Relaxed structures from a DFT study of these cases:
- C on O's site with added H near the interface of amorphous HfO2 on amorphous In3GaZn2O8
- C on O's site near the interface of amorphous HfO2 on amorphous In3GaZn2O8

They can include metastable forms and reference structures, such as a clean host or a free molecule. Learned potentials proposed many of the starting structures, and made any amorphous part.

A periodic cell (CGa10Hf40In30O159Zn20, charge +4), relaxed in r2SCAN:
260
Lattice="11 0 0 0 11 0 0 0 26.6804" pbc="T T T"
O 4.365 5.681 0.346
In 1.738 9.21 0.268
O 5.101 10.946 0.515
Ga 0.842 4.036 0.735
O 3.48 8.212 0.752
In 9.636 1.785 0.93
O 10.525 5.356 0.913
Zn 5.072 1.827 1.034
O 0.422 7.741 1.152
O 6.977 5.245 1.429
Zn 6.919 7.334 1.396
O 7.422 9.592 1.488
O 8.867 7.294 1.601
In 9.624 9.349 1.786
O 0.582 2.568 1.908
O 0.716 10.167 1.92
In 1.885 0.906 1.98
O 1.943 4.998 1.986
In 4.883 9.461 1.971
In 3.645 6.46 2.105
Zn 7.203 0.362 2.23
In 8.875 5.209 2.28
O 3.579 2.102 2.376
Ga 0.723 6.391 2.412
O 9.228 0.369 2.472
O 6.376 2.216 2.501
Zn 5.882 4.079 2.464
O 9.132 3.153 2.737
O 5.397 7.558 2.746
O 3.157 10.367 2.949
Zn 2.991 3.722 3.222
O 2.106 7.233 3.37
O 4.549 4.974 3.504
O 5.821 10.642 3.593
O 10.516 5.797 3.681
In 1.578 9.182 3.688
Zn 4.303 0.843 3.774
Zn 7.751 2.337 3.873
In 10.952 3.357 3.939
O 10.293 9.04 3.886
O 0.718 1.256 4.235
O 7.888 5.619 4.156
In 9.994 0.092 4.46
In 5.782 6.585 4.599
In 9.262 7.325 4.635
O 1.839 3.768 4.779
O 8.043 0.632 4.936
O 7.313 8.04 4.993
O 3.569 1.381 5.447
In 6.713 9.907 5.377
O 6.986 3.054 5.549
O 9.694 3.478 5.643
Ga 8.043 4.614 5.719
O 3.893 6.942 5.707
O 1.922 9.298 5.762
In 2.636 5.274 5.953
In 1.583 1.309 6.173
O 6.286 5.436 6.243
O 10.713 0.103 6.482
O 9.941 7.995 6.497
Ga 3.408 8.488 6.544
O 4.84 9.706 6.481
Zn 5.435 3.594 6.663
Ga 4.293 0.441 6.836
In 7.646 1.488 6.826
Zn 0.331 9.238 6.858
O 8.81 5.41 7.24
O 0.97 5.497 7.154
O 3.76 4.186 7.308
O 7.622 10.411 7.297
O 5.61 1.574 7.456
In 10.503 4.028 7.557
O 2.771 0.362 7.84
Ga 9.283 7.061 7.879
O 0.685 2.25 7.96
Zn 6.525 6.051 7.991
O 8.864 2.216 8.289
O 2.812 8.131 8.314
In 10.24 0.63 8.464
Zn 1.439 6.645 8.586
O 6.375 4.096 8.681
O 7.677 7.524 8.757
O 0.388 9.818 8.829
O 10.622 7.149 9.188
In 7.385 9.652 9.176
In 4.283 4.494 9.313
Zn 5.323 1.63 9.354
In 2.435 10.01 9.401
Zn 1.797 2.214 9.519
O 5.226 6.427 9.53
O 9.954 4.502 9.565
O 3.709 2.559 9.79
In 8.045 3.559 9.823
O 2.547 5.679 9.982
O 9.188 10.472 9.973
O 6.192 0.149 10.169
Ga 10.665 8.849 10.318
In 3.606 7.423 10.47
O 2.043 0.579 10.7
Ga 9.87 5.984 10.667
O 4.009 9.4 10.696
In 6.796 6.869 10.853
O 1.533 8.232 10.902
O 6.154 2.836 11.001
O 9.06 2.402 11.211
O 9.35 7.724 11.18
O 6.871 8.861 11.175
O 1.345 3.003 11.318
O 8.057 5.316 11.271
Ga 5.497 10.051 11.49
In 8.913 0.488 11.815
In 3.432 2.073 11.911
In 1.909 4.947 11.874
C 5.786 2.103 11.956
O 3.82 4.21 12.084
O 10.738 9.772 12.101
Zn 0.957 0.33 12.224
O 10.856 5.404 12.156
O 5.039 6.863 12.334
In 10.47 3.253 12.438
O 6.653 1.567 12.722
In 1.18 8.319 12.949
In 8.966 8.545 13.031
O 10.521 1.257 13.219
Zn 7.918 5.139 13.248
Ga 4.799 5.208 13.218
O 8.005 10.367 13.257
O 5.204 10.068 13.365
O 2.464 0.924 13.481
O 2.065 6.406 13.494
O 6.301 4.288 13.712
O 7.572 7.181 13.822
Zn 5.764 8.008 13.812
O 1.02 3.726 13.958
O 10.533 7.56 14.018
O 9.397 4.381 14.22
Hf 0.139 5.637 14.443
Zn 3.419 10.399 14.381
Hf 6.463 0.389 14.456
O 2.351 8.772 14.597
Hf 1.162 1.896 14.882
Zn 9.795 0.471 15.035
O 4.271 5.341 15.005
O 5.196 1.931 15.099
Hf 3.111 6.987 15.403
O 0.54 10.835 15.39
O 4.92 8.042 15.531
O 8.066 0.245 15.631
Zn 8.287 6.77 15.611
Hf 5.813 3.899 15.725
O 10.407 2.271 15.772
O 1.516 5.836 15.98
O 5.638 10.683 16.133
O 2.458 2.455 16.235
O 9.974 5.894 16.168
O 7.502 2.75 16.302
O 6.994 5.409 16.345
O 3.029 10.816 16.271
Hf 9.271 3.838 16.432
Hf 1.399 9.694 16.809
Hf 4.323 1.243 16.879
O 7.662 7.987 16.974
Hf 5.795 8.9 17.194
O 4.699 3.418 17.326
O 2.512 7.882 17.252
O 10.788 8.27 17.399
Hf 7.817 0.98 17.494
O 0.128 4.106 17.6
O 9.516 10.715 17.744
Hf 0.64 6.415 17.765
Hf 2.01 3.348 17.973
O 8.636 4.636 18.179
O 5.928 1.26 18.307
O 9.241 2.117 18.31
Hf 7.083 5.986 18.347
O 5.287 7.337 18.356
Hf 9.034 8.824 18.369
O 4.485 9.863 18.52
O 7.204 10.023 18.486
O 1.309 10.66 18.528
O 3.361 1.894 18.686
O 2.186 5.193 18.755
O 0.894 2.132 19.142
Hf 10.502 0.568 19.323
O 5.993 4.815 19.361
Hf 3.635 8.121 19.436
Hf 5.252 3 19.473
Hf 10.058 3.692 19.479
O 10.666 5.861 19.524
O 8.329 7.184 19.465
O 1.506 7.692 19.712
O 10.026 9.458 20.022
Hf 2.524 0.665 20.133
Hf 5.882 10.649 20.056
O 6.858 2.423 20.476
O 4.532 1.01 20.73
O 8.69 4.516 20.714
Hf 1.535 5.768 20.708
O 3.635 6.545 20.689
O 9.833 1.95 20.751
O 2.725 9.685 20.753
O 5.079 8.978 20.904
O 0.652 0.166 21.046
O 0.501 3.989 21.051
O 4.305 3.664 21.152
Hf 9.284 6.351 21.174
Hf 0.713 9.05 21.227
O 7.348 10.617 21.354
O 2.312 1.916 21.733
O 0.117 6.965 21.881
Hf 7.511 3.452 22.002
Hf 0.332 2.131 22.136
O 8.015 7.605 22.092
Hf 4.423 5.463 22.256
O 6.433 5.167 22.401
O 2.274 5.612 22.575
Hf 3.908 9.093 22.629
Hf 4.17 2.12 22.679
Hf 8.214 9.516 22.68
O 1.97 8.531 22.84
O 10.229 9.372 22.806
O 8.883 5.358 23.081
O 4.208 10.994 23.118
O 6.211 2.324 23.238
O 8.917 2.599 23.289
O 4.82 7.336 23.292
O 4.047 4.014 23.636
O 0.608 0.649 23.739
O 0.467 3.237 23.837
Hf 7.271 6.564 23.823
Hf 1.368 6.838 23.874
O 7.291 8.625 24.276
O 8.628 10.904 24.262
O 3.229 1.796 24.567
Hf 9.736 4.18 24.557
Hf 7.527 1.679 24.695
Hf 10.513 10.219 24.708
O 6.142 0.158 24.92
O 10.943 5.876 24.923
O 3.748 9.153 24.869
O 5.767 5.754 25.003
O 2.812 6.26 25.086
Hf 4.139 0.076 25.268
Hf 1.196 1.854 25.288
O 0.592 8.466 25.258
O 8.069 3.472 25.515
O 8.419 6.229 25.507
Hf 3.874 4.264 25.609
Hf 4.499 7.334 25.61
Hf 7.28 9.856 26.084
O 10.864 0.523 26.222
O 10.614 3.084 26.197
O 9.297 9.118 26.231
O 5.325 3.082 26.308
O 2.194 3.455 26.305
Zn 6.762 4.636 26.302
Hf 10.045 7.084 26.362
O 2.404 0.266 26.519
O 6.051 8.246 26.56
O 7.924 0.919 26.661

A periodic cell (CGa10Hf40In30O159Zn20, charge +4), relaxed in r2SCAN:
260
Lattice="11 0 0 0 11 0 0 0 26.6804" pbc="T T T"
O 4.358 5.727 0.343
In 1.722 9.232 0.271
O 5.075 10.97 0.515
Ga 0.836 4.062 0.736
O 3.473 8.244 0.743
In 9.622 1.808 0.919
O 10.509 5.374 0.904
Zn 5.037 1.834 1.06
O 0.412 7.758 1.14
O 6.991 5.28 1.423
Zn 6.907 7.37 1.416
O 7.407 9.63 1.495
O 8.855 7.326 1.638
In 9.621 9.378 1.772
O 0.584 2.598 1.914
O 0.7 10.185 1.924
In 1.871 0.928 1.976
O 1.942 5.031 1.987
In 4.851 9.485 1.971
In 3.644 6.497 2.109
Zn 7.193 0.377 2.285
In 8.876 5.229 2.302
O 9.228 0.393 2.443
O 3.562 2.125 2.432
Zn 5.866 4.089 2.387
Ga 0.731 6.429 2.417
O 6.391 2.237 2.469
O 9.147 3.178 2.753
O 5.388 7.589 2.777
O 3.115 10.382 2.963
Zn 3.002 3.774 3.265
O 2.11 7.294 3.358
O 4.583 4.997 3.483
O 5.749 10.665 3.592
O 10.51 5.845 3.663
In 1.542 9.215 3.732
Zn 4.216 0.84 3.839
Zn 7.724 2.419 3.861
In 10.994 3.395 3.946
O 10.267 9.079 3.902
O 7.895 5.613 4.226
O 0.68 1.276 4.257
In 9.946 0.13 4.451
In 5.769 6.534 4.619
In 9.221 7.357 4.589
O 7.973 0.62 4.832
O 1.859 3.885 4.808
O 7.263 8.019 5.043
In 6.617 9.891 5.348
O 3.439 1.282 5.516
O 7.046 3.081 5.574
O 9.799 3.627 5.653
Ga 8.109 4.611 5.803
O 3.88 6.909 5.806
O 1.843 9.319 5.846
In 1.475 1.138 6.22
In 2.659 5.225 6.157
O 6.294 5.409 6.324
O 10.556 0.135 6.537
O 9.986 7.841 6.471
O 4.779 9.672 6.506
Ga 3.344 8.474 6.593
In 7.677 1.417 6.743
Zn 5.507 3.55 6.81
Ga 4.23 0.398 6.912
Zn 0.157 9.286 6.884
O 7.578 10.364 7.219
O 5.627 1.481 7.33
O 1.061 5.54 7.425
O 3.806 4.126 7.489
O 8.773 5.266 7.475
In 10.618 4.016 7.591
Zn 6.462 6.283 7.916
Ga 9.288 6.992 7.879
O 2.742 0.331 7.985
O 0.74 2.232 7.952
O 8.92 2.283 8.081
O 2.938 8.158 8.438
In 10.212 0.74 8.716
O 7.715 7.565 8.707
O 6.337 3.632 8.803
O 0.254 9.848 8.832
Zn 1.486 6.723 8.893
In 7.247 9.663 9.095
Zn 2.149 2.042 9.237
Zn 5.683 1.766 9.276
O 10.518 7.12 9.271
In 4.343 4.416 9.508
In 2.27 9.916 9.539
O 5.497 6.194 9.577
In 8.212 3.505 9.705
O 10.17 4.38 9.726
O 3.963 2.38 9.879
O 9.027 10.295 10.05
O 6.072 0.127 10.14
O 2.803 5.886 10.164
Ga 10.417 8.906 10.342
In 4.097 7.536 10.4
O 9.56 1.928 10.58
O 1.879 0.623 10.668
Ga 9.937 5.984 10.728
O 6.156 8.665 10.667
O 1.21 8.269 10.825
In 7.07 6.872 10.919
O 1.697 3.197 11.027
O 3.643 9.424 11.122
O 6.777 2.747 11.244
O 8.197 5.176 11.258
O 9.128 7.686 11.286
Ga 5.329 10.115 11.506
In 10.773 3.193 11.733
In 3.389 2.053 11.864
In 8.884 0.525 11.963
O 4.052 4.106 12.029
In 2.136 5.016 11.975
C 6.82 1.824 12.073
O 10.962 5.349 12.142
Zn 0.919 0.261 12.249
O 10.598 9.818 12.227
O 5.263 6.763 12.344
O 5.668 1.372 12.542
In 1.263 8.319 12.874
O 10.631 1.516 13.041
O 7.771 10.173 13.126
Zn 8.041 5.048 13.245
Ga 5.009 5.12 13.191
In 9.061 8.556 13.218
O 2.521 0.907 13.408
O 5.172 9.926 13.406
O 2.178 6.45 13.48
O 1.177 3.774 13.813
O 6.454 4.189 13.793
O 7.647 7.121 13.843
Zn 5.837 7.974 13.839
O 10.66 7.5 13.979
Zn 3.414 10.347 14.323
Hf 6.424 0.38 14.364
O 9.438 4.441 14.363
Hf 0.179 5.57 14.419
O 2.34 8.738 14.606
Hf 1.093 1.967 14.708
O 4.327 5.312 14.924
O 5.228 1.945 15.141
O 0.653 10.813 15.279
O 8.101 0.497 15.428
Hf 3.154 6.95 15.374
O 4.945 8.008 15.549
Zn 9.93 0.346 15.637
Zn 8.308 6.71 15.651
O 10.465 2.283 15.787
Hf 5.801 3.92 15.779
O 1.576 5.769 15.96
O 5.787 10.705 16.122
O 2.421 2.35 16.157
O 10.045 5.94 16.218
O 3.148 10.709 16.236
O 7.484 2.847 16.396
Hf 9.306 3.854 16.433
O 6.919 5.484 16.4
Hf 4.299 1.23 16.842
Hf 1.48 9.655 16.761
O 7.696 8.055 16.915
O 2.54 7.852 17.234
Hf 5.815 8.904 17.177
O 4.579 3.458 17.323
Hf 7.744 1.014 17.404
O 10.827 8.291 17.373
O 0.133 4.099 17.587
O 9.532 10.73 17.566
Hf 0.645 6.398 17.72
Hf 2.036 3.332 17.879
O 8.655 4.662 18.171
O 5.897 1.289 18.271
O 9.207 2.082 18.291
Hf 9.055 8.827 18.322
Hf 7.083 5.989 18.382
O 5.342 7.362 18.387
O 4.517 9.872 18.503
O 7.249 10.072 18.484
O 1.322 10.669 18.459
O 3.344 1.877 18.65
O 2.184 5.165 18.735
O 0.894 2.143 19.094
Hf 10.502 0.583 19.26
O 5.993 4.791 19.357
O 8.37 7.218 19.439
Hf 3.661 8.135 19.44
Hf 5.21 2.995 19.466
Hf 10.069 3.694 19.459
O 10.686 5.865 19.504
O 1.527 7.705 19.711
O 10.034 9.531 19.946
Hf 5.896 10.681 20.041
Hf 2.512 0.678 20.11
O 6.828 2.404 20.459
O 4.52 1.028 20.707
O 9.836 1.949 20.71
O 8.685 4.521 20.694
Hf 1.547 5.768 20.672
O 3.654 6.543 20.668
O 2.726 9.704 20.733
O 5.079 9.008 20.897
O 0.646 0.182 21
O 0.483 3.995 21.047
O 4.295 3.677 21.154
Hf 9.297 6.352 21.163
Hf 0.716 9.065 21.196
O 7.33 10.631 21.369
O 2.301 1.927 21.718
O 0.119 6.982 21.857
Hf 7.494 3.449 21.969
Hf 0.318 2.137 22.114
O 8.015 7.606 22.07
Hf 4.419 5.479 22.262
O 6.431 5.171 22.391
O 2.271 5.628 22.554
Hf 3.905 9.119 22.621
Hf 4.154 2.136 22.675
Hf 8.206 9.515 22.671
O 1.964 8.556 22.819
O 10.225 9.386 22.771
O 4.201 0.018 23.11
O 8.894 5.379 23.067
O 6.201 2.331 23.224
O 8.914 2.609 23.252
O 4.812 7.356 23.276
O 4.044 4.028 23.643
O 0.608 0.658 23.721
O 0.455 3.243 23.825
Hf 7.275 6.57 23.809
Hf 1.365 6.856 23.853
O 8.629 10.906 24.241
O 7.289 8.626 24.271
Hf 9.732 4.193 24.539
O 3.22 1.81 24.566
Hf 7.535 1.679 24.665
Hf 10.515 10.229 24.686
O 6.136 0.169 24.916
O 10.943 5.893 24.909
O 3.744 9.175 24.857
O 5.764 5.778 24.995
O 2.812 6.285 25.07
O 0.588 8.482 25.245
Hf 4.132 0.095 25.266
Hf 1.186 1.872 25.276
O 8.053 3.483 25.477
O 8.418 6.232 25.5
Hf 3.861 4.299 25.616
Hf 4.501 7.362 25.603
Hf 7.281 9.877 26.086
O 10.857 0.535 26.201
O 10.605 3.102 26.194
O 9.289 9.126 26.226
O 2.179 3.48 26.297
Zn 6.774 4.663 26.291
O 5.295 3.14 26.375
Hf 10.043 7.09 26.355
O 2.394 0.288 26.523
O 7.932 0.934 26.622
O 6.047 8.27 26.566

A periodic cell (CGa10Hf40In30O159Zn20, charge +4), relaxed in r2SCAN:
260
Lattice="11 0 0 0 11 0 0 0 26.6804" pbc="T T T"
O 4.363 5.736 0.345
In 1.716 9.234 0.259
O 5.068 10.998 0.515
Ga 0.829 4.069 0.739
O 3.466 8.257 0.741
In 9.628 1.815 0.932
O 10.498 5.379 0.917
Zn 5.032 1.861 1.06
O 0.413 7.764 1.151
O 6.993 5.299 1.429
Zn 6.906 7.384 1.413
O 7.395 9.643 1.488
O 8.852 7.337 1.651
In 9.596 9.39 1.776
In 1.878 0.933 1.933
O 0.581 2.597 1.925
O 0.677 10.205 1.897
O 1.941 5.058 1.954
In 4.85 9.504 1.958
In 3.627 6.518 2.101
Zn 7.177 0.417 2.228
In 8.871 5.227 2.315
O 3.556 2.13 2.423
Zn 5.854 4.12 2.389
Ga 0.714 6.425 2.422
O 9.206 0.401 2.461
O 6.389 2.273 2.469
O 9.136 3.175 2.776
O 5.372 7.605 2.753
O 3.101 10.396 2.943
Zn 2.985 3.787 3.213
O 2.086 7.296 3.373
O 4.563 5.016 3.478
O 5.742 10.705 3.563
O 10.497 5.854 3.677
In 1.508 9.23 3.673
Zn 4.191 0.848 3.845
Zn 7.694 2.427 3.886
O 10.255 9.079 3.904
In 10.961 3.348 3.974
O 7.894 5.599 4.24
O 0.647 1.253 4.304
In 9.907 0.116 4.466
In 5.757 6.575 4.596
In 9.204 7.358 4.573
O 1.817 3.934 4.719
O 7.952 0.656 4.874
O 7.263 8.07 4.922
In 6.59 9.911 5.314
O 3.461 1.29 5.544
O 6.993 3.098 5.612
O 9.736 3.575 5.686
O 3.839 6.966 5.71
Ga 8.066 4.622 5.831
O 1.786 9.434 5.78
In 2.569 5.315 6.029
In 1.496 0.939 6.219
O 6.315 5.523 6.311
O 10.506 0.02 6.546
O 9.874 7.776 6.517
Ga 3.284 8.519 6.515
O 4.746 9.693 6.464
Zn 5.428 3.622 6.732
In 7.636 1.423 6.787
Ga 4.266 0.42 6.947
Zn 0.152 9.154 6.904
O 7.457 10.363 7.227
O 3.739 4.238 7.349
O 5.601 1.589 7.42
O 0.99 5.471 7.361
In 10.648 3.902 7.588
O 8.759 5.127 7.584
O 0.749 2.128 7.915
Ga 9.138 6.921 7.911
O 2.763 0.259 7.996
Zn 6.1 6.205 8.015
O 8.819 2.205 8.247
O 2.702 8.092 8.231
In 10.203 0.599 8.618
O 6.159 4.103 8.69
O 7.529 7.459 8.719
Zn 1.419 6.676 8.813
O 0.318 9.744 8.839
In 7.128 9.581 9.087
O 10.438 6.986 9.246
Zn 5.519 1.686 9.335
Zn 2.092 1.868 9.283
In 8.037 3.813 9.407
In 4.13 4.506 9.384
In 2.38 9.742 9.518
O 5.136 6.442 9.699
O 3.886 2.491 9.849
O 10.073 4.216 9.834
O 8.977 10.151 9.881
O 5.636 10.875 9.939
O 2.508 5.657 10.185
Ga 10.44 8.796 10.283
O 10.331 1.339 10.58
O 2.227 0.451 10.729
O 6.87 2.458 10.738
Ga 9.876 5.925 10.77
O 1.249 8.144 10.798
In 6.896 6.875 10.862
In 3.639 7.155 11.095
O 6.717 8.861 11.144
O 1.608 2.993 11.162
O 8.06 5.195 11.212
O 3.671 9.162 11.176
O 9.193 7.625 11.279
Ga 5.286 9.938 11.499
In 8.898 0.328 11.719
C 7.046 1.68 11.724
In 10.617 3.096 11.67
In 3.416 2 11.854
Zn 0.795 0.426 11.971
O 3.996 4.059 12.106
In 2.009 4.808 12.12
O 10.629 9.788 12.115
O 10.847 5.233 12.199
O 6.025 1.385 12.445
O 5.305 6.707 12.448
In 1.221 8.381 12.856
O 2.536 6.622 13.125
In 9.026 8.53 13.149
O 10.575 1.508 13.157
Zn 7.946 5.1 13.234
Ga 4.932 5.066 13.281
O 7.998 10.314 13.326
O 5.183 9.987 13.408
O 2.553 0.979 13.456
O 6.416 4.157 13.807
O 1.194 3.859 13.925
O 7.654 7.132 13.884
O 10.662 7.464 13.909
Zn 5.871 7.998 13.871
Zn 3.387 10.392 14.327
Hf 6.435 0.393 14.409
O 9.293 4.454 14.411
Hf 0.01 5.543 14.442
O 2.279 8.784 14.594
Hf 1.169 1.994 14.752
Zn 9.822 0.614 14.978
O 4.286 5.317 15.003
O 5.234 1.939 15.134
O 0.547 10.9 15.315
Hf 3.153 7.03 15.351
O 8.071 0.521 15.544
O 4.946 8.036 15.55
Zn 8.276 6.721 15.692
O 10.486 2.374 15.755
Hf 5.809 3.918 15.818
O 1.509 5.919 15.825
O 5.723 10.675 16.106
O 2.46 2.395 16.203
O 10.002 5.944 16.246
O 3.085 10.75 16.239
O 6.898 5.493 16.433
O 7.475 2.859 16.454
Hf 9.284 3.852 16.493
Hf 1.386 9.723 16.742
Hf 4.312 1.21 16.867
O 7.689 8.051 16.961
O 2.515 7.885 17.207
Hf 5.819 8.918 17.206
O 4.609 3.443 17.36
O 10.812 8.307 17.374
Hf 7.819 1.022 17.479
O 0.178 4.15 17.59
Hf 0.672 6.431 17.697
O 9.514 10.75 17.695
Hf 2.066 3.354 17.924
O 8.66 4.7 18.218
O 5.921 1.276 18.289
O 9.284 2.161 18.268
Hf 7.077 6.013 18.413
O 5.318 7.374 18.395
Hf 9.061 8.855 18.353
O 4.502 9.902 18.507
O 7.224 10.059 18.497
O 1.32 10.695 18.476
O 3.366 1.869 18.667
O 2.215 5.221 18.71
O 0.925 2.175 19.126
Hf 10.53 0.605 19.272
O 6 4.803 19.391
Hf 3.649 8.163 19.439
Hf 5.238 2.992 19.476
Hf 10.105 3.736 19.476
O 10.706 5.906 19.504
O 8.354 7.235 19.476
O 1.538 7.739 19.712
O 10.051 9.51 19.994
Hf 2.528 0.691 20.128
Hf 5.901 10.69 20.053
O 6.868 2.414 20.456
O 4.54 1.05 20.726
O 9.854 1.983 20.718
O 8.726 4.541 20.729
Hf 1.563 5.805 20.669
O 3.658 6.57 20.675
O 2.736 9.723 20.753
O 5.085 9.02 20.901
O 0.658 0.201 21.02
O 0.523 4.025 21.048
O 4.309 3.686 21.157
Hf 9.309 6.384 21.168
Hf 0.723 9.085 21.213
O 7.348 10.65 21.368
O 2.316 1.943 21.732
O 0.135 7.002 21.869
Hf 7.511 3.466 21.972
Hf 0.335 2.16 22.118
O 8.023 7.627 22.087
Hf 4.429 5.49 22.255
O 6.443 5.186 22.396
O 2.283 5.648 22.555
Hf 3.914 9.129 22.628
Hf 4.168 2.153 22.682
Hf 8.216 9.535 22.676
O 1.976 8.567 22.837
O 10.232 9.402 22.793
O 4.208 0.03 23.115
O 8.903 5.407 23.087
O 6.213 2.349 23.228
O 8.917 2.629 23.267
O 4.824 7.366 23.283
O 4.051 4.046 23.644
O 0.607 0.677 23.726
O 0.46 3.265 23.83
Hf 7.279 6.587 23.815
Hf 1.367 6.865 23.854
O 7.292 8.647 24.275
O 8.629 10.925 24.255
Hf 9.732 4.213 24.548
O 3.225 1.828 24.571
Hf 7.535 1.703 24.677
Hf 10.515 10.248 24.696
O 6.139 0.189 24.921
O 10.949 5.906 24.927
O 3.752 9.187 24.861
O 5.769 5.79 24.999
O 2.814 6.294 25.074
O 0.583 8.494 25.249
Hf 4.135 0.109 25.265
Hf 1.186 1.891 25.275
O 8.059 3.5 25.495
O 8.415 6.252 25.514
Hf 3.861 4.311 25.616
Hf 4.503 7.37 25.601
Hf 7.281 9.887 26.078
O 10.856 0.559 26.207
O 10.607 3.116 26.201
O 9.29 9.14 26.234
O 2.184 3.482 26.31
Zn 6.774 4.681 26.297
O 5.302 3.152 26.366
Hf 10.042 7.102 26.366
O 2.39 0.292 26.511
O 7.927 0.95 26.644
O 6.044 8.286 26.563
